Calculated properties

## Pt3PdCo4 (P4mm)
LDA results
volume per atom: 12.5 Å3/atom

## SrZnSi (P-6m2)
r²SCAN results
formation enthalpy: -0.50 eV/atom

## ordered Mg0.25Cd0.75Se (C2/m)
WC results
calculated VBM–CBM gap: 0.00 eV

## MgAuSb (F-43m), biaxially strained by -1% in the (001) plane
HSE results
mean density of states in a window of roughly ±0.2 eV centred on EF: 0.096 states/eV per atom
E_strain: 1.138 meV per atom
⟨σ∥⟩ (tension positive): -0.804 GPa